First-principles data

crystal & symmetry & case & functional & remark & result \\
\hline
tetragonal GeO$_{2}$ & - & Fe$_\text{Ge}$ defect, charge +1, spin 3/2, about D2h symmetry, nucleus: Ge with 6 O at 1.86 to 1.90 Å, 2.89 Å from the atom with the most spin, mean of 2 alike & PBEsol on HSE06 geometries & not a gapped ground state in this method & ⁷³Ge quadrupolar coupling constant 15.0 MHz; integrated spin magnetization in the atom's Voronoi volume 0.004 electrons \\
4H-SiC & P6$_{3}$mc & nearest-neighbor B$_\text{C}$–Ge$_\text{Si}$ pair, 4H polytype, charge 0, spin 1/2, on the hexagonal site of Si and the quasi-cubic site of C, about C1 symmetry, nucleus: Ge with 3 C at 1.94 to 1.99 Å and 1 B at 2.01 Å, part of the defect, 2.01 Å from the atom with the most spin & r2SCAN on HSE06 geometries & - & ⁷³Ge quadrupolar coupling constant -22.9 MHz; integrated spin magnetization in the atom's Voronoi volume 0.058 electrons \\
α-Al$_{2}$O$_{3}$ & - & nearest-neighbor Ge$_\text{Al}$–Zn$_\text{Al}$ pair, charge -1, spin 1/2, about C3 symmetry, nucleus: Ge with 6 O at 1.99 to 2.07 Å, part of the defect and with the most spin & DFT-HSE06 & this charge is never the stable one & ⁷³Ge quadrupolar coupling constant 10.3 MHz; quadrupole asymmetry parameter 0.00; integrated spin magnetization in the atom's Voronoi volume 0.411 electrons; N$_{s}$↑ − N$_{s}$↓ in the atom's PAW sphere 0.416 electrons; atomic p spin population ρ$_{p}$ (PAW sphere) 0.025 electrons; d-projected spin magnetization within the atom's PAW sphere -0.002 electrons \\